Q: What does DFT-r2SCAN give for tetragonal Co1 Fe1 Ti10 (#139)?
A: The density is 5.207 g/cm³, the mean distance to the nearest neighbour is 2.709 Å, the lattice constant a is 4.176 Å, the lattice constant c is 21.70 Å and the mean distance from the Ti site to its first shell of neighbours is 2.943 Å.